β-Si3N4(0001) with 6.0 NH2 and 6.0 NH per nm², N atom (in C3H12HfN3; bonded to 2 C and Hf) of the adsorbed product of the step N-Hf(NH2)(NEtMe)2* + NH3 → N-Hf(NH2)2(NEtMe)* + HNEtMe (earlier: Hf(NEtMe)4 binds at N-H and loses NEtMe as HNEtMe, then NH3 replaces the grafted group's NEtMe with NH2, releasing HNEtMe), coverage 0.67 per nm² / r²SCAN ΔSCF on r²SCAN+rVV10 geometries (remark: not checked against measurements; the product may have lower forms) / ΔBE(N 1s) relative to N bonded to 2 C and 1 Hf in Hf(NEtMe)4(g) -1.33 eV / initial-state contribution to the N 1s core-level shift relative to N bonded to 2 C and Hf in gas-phase Hf(NEtMe)4 -0.62 eV / screening contribution to the N 1s binding energy shift with respect to N bound to 2 C and Hf in gaseous TEMAH -0.71 eV
(101) surface of α-cristobalite SiO₂ with a single-silanol density of 4.9 nm⁻², N atom (in C4H13N2Sn; bonded to 2 C and Sn; accepting an H bond from O; one of 2 alike) of the adsorbed product of the step O-Sn(NMe2)3* → O-SnH(NMe2)2* + MeN=CH2 (earlier: Sn(NMe2)4 binds at O-H and loses NMe2 as HNMe2), adsorption density 0.61 nm⁻² / HSE06 ΔSCF on r²SCAN+rVV10 geometries (remark: not checked against measurements; the product may have lower forms) / ΔE_B(N 1s) vs. gas-phase Sn[N(CH3)2]4 (N bonded to 2 C and Sn) 1.14 eV